First-principles data

When β′-MoO3 (space group P21/c) (+1% biaxial strain in the (001) plane) is calculated with GGA-PBEsol, the longest Mo–neighbour distance in the first coordination sphere is 2.220 Å and the ε_⊥ (normal to the (001) plane) is 0.004 %.

When MoWGe4 (space group Cmmm) (at 3 GPa) is calculated with r²SCAN, the longest Mo–neighbour distance in the first coordination sphere is 2.748 Å and the volume change is -1.569 %.

When MoNi5 (space group Cmmm) (at 2 GPa) is calculated with r²SCAN, the longest Mo–neighbour distance in the first coordination sphere is 2.519 Å and the volume change is -0.818 %.

We ran r²SCAN on MoAs2 (space group C2/m) (at 5 GPa) and found that its longest Mo–neighbour distance in the first coordination sphere is 3.283 Å and its volume change is -3.088 %.